When the reaction O-H* + Hf(MeCp)2Me2 → O-Hf(MeCp)2Me* + CH4 (Hf(MeCp)2Me2 = dimethylbis(methylcyclopentadienyl)hafnium) at a full inhibitor layer of bis(dimethylamino)dimethylsilane (bound by SiMe2(NMe2)2 + H* → SiC4H12N* + C2H7N; 1.7 per nm²), less one molecule per cell, on amorphous HfO2 with 6.7 OH per 100 Å² of surface (1.19 nm² cell) is calculated with optB88-vdW//r2SCAN+rVV10 (remark: not checked against measurements; one patch of a glass that a learned potential made), the TS energy relative to separated reactants is -0.51 eV, the activation energy from the adsorbed state is 1.05 eV, the E_TS(inhibited) − E_TS(uninhibited), each at its best site is 0.07 eV, the ΔE_r for forming the adsorbed products from the non-interacting reactants is -2.52 eV and the overall energy change of reaction from isolated reactants to isolated products is -2.17 eV.

We ran RPBE//r2SCAN+rVV10 on the reaction C4H7O* + H2O → butanal + OH* at a full inhibitor layer of butanal (bound by butanal → C4H7O* + ½ H2; 3.8 per nm²) on pristine Ru(0001) (1.57 nm² cell) (remark: r2SCAN+rVV10 missed its lab check on layers' densities and losses) and found that its TS energy relative to separated reactants is 1.05 eV, its ΔE_r for forming the adsorbed products from the non-interacting reactants is 0.82 eV, its overall energy change of reaction from isolated reactants to isolated products is -0.62 eV and its product desorption energy is -1.44 eV.